DFT results

* GaRuScZr in P4mm: vdW-DF-cx (remark: doubtful: it includes the strain energy of another functional's geometry) enthalpy of formation -0.63 eV per atom
* Ni5Ta in C2/m: MACE-MPA-0 (machine-learned potential) enthalpy of formation -0.24 eV per atom